Calculated properties

HfTeSe4 (C2/m), 2D form, 2 monolayers by rVV10 -> VBM depth below vacuum 5.7 eV
Sr2HgGe(110) slab (Fm-3m), 5.5 Å thick film by HSE06 -> VBM depth below vacuum 2.9 eV
CaMg5P4(11-20) slab (P-3m1), 6.3 Å thick film by HSE06 -> VBM depth below vacuum 5.0 eV
ordered AlP0.25As0.75(11-20) slab (P3m1), 7.9 Å thick film by PBEsol -> VBM depth below vacuum 5.6 eV
ZnSb2 (P21/c), (100) surface, 9.8 Å film by HSE06 -> VBM depth below vacuum 4.7 eV
2H-YCuO2(11-20) slab, 5.3 Å thick film by HISS -> VBM depth below vacuum 5.0 eV
PtSSe (Cm), 2D form, 1-layer slab by HISS (remark: doubtful: this k-mesh is coarse for a metal) -> VBM depth below vacuum 7.3 eV
ilmenite zinc metastannate(10-11) slab, 17.5 Å thick film by HISS -> VBM depth below vacuum 8.6 eV
BaSiTe3(100) slab (P-1), 16.9 Å thick film by PBEsol -> VBM depth below vacuum 4.4 eV
LaHBr2 (P63/mmc), sheet, 3 layers by r²SCAN+rVV10 -> VBM depth below vacuum 7.4 eV
In2AlP3 (Cm), (010) surface, 12.2 Å film by TASK -> VBM depth below vacuum 5.7 eV
ordered PtSe1.4Te0.6 (Cm), 2D form, 1-layer slab by rVV10 (remark: doubtful) -> VBM depth below vacuum 5.6 eV
SrCaMgP2(110) slab (Cmc2_1), 8.2 Å thick film by PBEsol -> VBM depth below vacuum 3.1 eV
MgGa2GeO6(010) slab (C2/c), 10.4 Å thick film by HSE06 -> VBM depth below vacuum 8.7 eV
Na2Li2NpO5(010) slab (Cm), 6.7 Å thick film by HSE06 -> VBM depth below vacuum 5.2 eV
Sr2CaI6 (C2/m), 2D form, 1-layer slab by TASK -> VBM depth below vacuum 7.4 eV